Simulation summary

Ba26ScPO26 [Fm-3m] by a learned potential, on a structure that the potential relaxed and DFT didn't -> volume by a learned potential, on a structure that it relaxed and DFT didn't 20.72 Å³ per atom, formation energy by a learned potential, on a structure that it relaxed and DFT didn't -2.798 eV per atom, energy above rivals by a learned potential, on a structure that it relaxed and DFT didn't 55 meV per atom
BaPtAs2 [Cmcm] by a learned potential, on a structure that the potential relaxed and DFT didn't -> volume by a learned potential, on a structure that it relaxed and DFT didn't 22.78 Å³ per atom, formation energy by a learned potential, on a structure that it relaxed and DFT didn't -0.926 eV per atom, energy above rivals by a learned potential, on a structure that it relaxed and DFT didn't 12 meV per atom